DFT results

At the rVV10 level, TiMoS2Te2 (#187) shows a bulk modulus B of 46 GPa.
At the DFT-PBEsol level, BaPtBiO6 (P312) (-1% uniaxial strain along [11-20]) shows a lowest zone-center optical phonon frequency (negative if imaginary) of 88.48 cm-1.
At the SevenNet-0 (machine-learned potential) level, wurtzite manganese(II) oxide (remark: not the ground state) shows a lowest zone-center optical phonon frequency (negative if imaginary) of 93.20 cm-1.
At the DFT-r2SCAN level, BaIr2Sn2 (#139) (remark: without LO-TO splitting) shows an ω_max(Γ) of 206 cm-1.
According to sX-LDA, Cl3F (#36) has a volume per atom of 23.0 A^3/atom.
According to DFT-r2SCAN, VPt (P4/mmm) (+2% uniaxial strain along [001]) has a density of states within about 0.2 eV of the Fermi energy of 0.636 states/eV per atom, a mean Fermi velocity ⟨vF⟩ of 4.927 10⁵ m/s, a strain energy per atom of 6.553 meV atom⁻¹ and a uniaxial stress σ (positive in tension) of 7.427 GPa.
According to OFR2, hexagonal molybdenum phosphide (+0.8% uniaxial strain parallel to [1-100]) has a density of states within about 0.2 eV of the Fermi energy of 0.404 states/eV per atom, a mean Fermi velocity ⟨vF⟩ of 5.984 10⁵ m/s, a strain energy per atom of 0.742 meV atom⁻¹ and a uniaxial stress σ (positive in tension) of 2.254 GPa.
According to DFT-PBEsol, KNaAu2Se2 (#38) has a mh* (harmonic average over directions) of 0.692 m_0.